Crystal; Space group; Theory; Enthalpy of mixing ΔH_mix from the P6222 end members WSi2 and WGe2 [meV per atom]
W3Si5Ge; C2; SG4; 15.23